Simulation summary

PET-OMat-S (machine-learned potential) predicts that InAl₅P₃Sb₃ (P3m1) has a polycrystalline shear modulus in the Voigt-Reuss-Hill approximation of 29.64 GPa, a Hill-averaged Young's modulus of 75.56 GPa, an elastic modulus C11 of 95.97 GPa, an elastic modulus C12 of 34.03 GPa, an elastic modulus C13 of 31.64 GPa and an elastic modulus C33 of 118.0 GPa.